| crystal | symmetry | theory | remark | energy of mixing from Au2Al and Ag2Al in the I4/mmm structure [meV/atom] |
|---|---|---|---|---|
| AgAu3Al2 | Amm2 | EAM (force field) | doubtful: the cell and its end members may not have kept one structure | -3.154 |